Formula, Symmetry, Functional, Maximum-to-minimum plasma frequency ratio
orthorhombic HfZrPdN, Cmcm, DFT (r2SCAN), 1.37